First-principles data

formula, system, theory, remark, sliding energy relative to the AbbA BaC registry [meV per unit cell]
a bilayer of PtSSe (Se-Pt-S from the bottom) on GaS midway between AbbA BaC and AbbA CbA stacking, "sites lettered from the bottom, anions in capitals, strained to a common lattice", HSE06-D3(BJ) on r²SCAN+rVV10 geometries, "not checked against measurements; sensitive to the layer spacing, which this method didn't relax", 20.96